Q: What does r2SCAN give for ordered Mg₀.₅Zn₀.₅Te (P4̄m2, no. 115) (-0.75% biaxial strain in the (001) plane)?
A: The energy relative to the unstrained cell is 0.573 meV/atom and the mean in-plane stress, positive in tension is -0.399 GPa.